YB₂ in P6/mmm, #191 (on the lattice of ScB2) was studied in rev-vdW-DF2, where its density of states N(E) averaged over approximately E_F ± 0.2 eV equals 0.401 states/eV per atom and its average v_F equals 5.376 10⁵ m/s.

GeSi₄C₅ in R3m, #160 was studied in GFN1-xTB (tight binding), where its electron band mass equals 0.56 mₑ.

Within hybrid DFT (HSE06), rutile GeO2 in P42/mnm (-1% biaxial strain in the (100) plane) is found to have a calculated smallest valence-to-conduction band gap at the same k-point of 3.860 eV. Experiment gives unstrained GeO2 (rutile, P42/mnm) a band gap of 4.68 eV.

Within DFT (LDA), AgCdN in P6̄m2, #187 is found to have a heat of formation of 0.38 eV/atom.